Simulation summary

Crystal  Symmetry  Case  Functional  E_vac − E_VBM [eV]
CsMn2V2O7Cl  Pma2  (001) surface plane, top layer Mn, then Cl, from the bulk band edges  r2SCAN+U  5.20
Ag2InGaTe2Se2  C2  (20-1) surface plane, top layer AgGaSe2, then AgInTe2, from the bulk band edges  r2SCAN+rVV10  5.54
Na(CH4ON2)Cl·H2O  C2  (20-1) surface, ending in H over HCl, from the bulk band edges  r2SCAN+rVV10  7.02
Ba2LaInSe4  P2/m  (10-1) surface plane, top layer a half layer of BaIn, then Se, from the bulk band edges  r2SCAN+rVV10  3.46
NbP2S8  P-4n2  (101) surface plane, top layer a half layer of S, then P, from the bulk band edges  r2SCAN  5.80
monoclinic wolframite scandium niobate  -  (010) surface plane, top layer 2 O, then Sc, from the bulk band edges  r2SCAN  7.31
rock-salt magnesium selenide  -  (311) surface plane, top layer a half layer of Mg, then Se, from the bulk band edges  HSE06  5.39
wurtz-stannite Cu2CdSiSe4  -  (010) surface plane, top layer 2 Se, then 2 Cu, from the bulk band edges  r2SCAN  4.98